Calculated properties

formula  space group  theory  remark  E_mix (ref. SnSe₂ and VSe₂, both P3̄m1) [meV per atom]
trigonal Sn₃VSe₈  P3̄m1, trigonal  BEEF-vdW  doubtful: the cell and its end members may not have kept one structure  58.89
VSnSe4  P2/m  MACE-MPA-0 (machine-learned potential)  doubtful: it includes the strain energy of another functional's geometry  67.63